First-principles data

PET-OMAD-S (machine-learned potential) predicts that K<sub>2</sub>SCl<sub>6</sub> (space group Fm-3m) has a longitudinal speed of sound in a polycrystal of 3.501 km/s, a transverse speed of sound in a polycrystal of 2.062 km/s and an elastic Debye temperature of 233.1 K.
SevenNet-l3i5 (machine-learned potential) predicts that BaLaAl2O6 (space group Fm-3m) has a longitudinal speed of sound in a polycrystal of 6.699 km/s, a transverse speed of sound in a polycrystal of 3.602 km/s and an elastic Debye temperature of 527.2 K.
SevenNet-0 (machine-learned potential) gives AlGa<sub>2</sub>B<sub>2</sub>P<sub>5</sub> (space group Imm2) a longitudinal speed of sound in a polycrystal of 6.318 km/s, a transverse speed of sound in a polycrystal of 3.240 km/s and an elastic Debye temperature of 422.9 K.
DFT (PBEsol) predicts that Hf<sub>2</sub>Pd<sub>3</sub>Pt<sub>3</sub> (space group Fmmm) has a longitudinal speed of sound in a polycrystal of 4.774 km/s, a transverse speed of sound in a polycrystal of 2.593 km/s and an elastic Debye temperature of 344.4 K.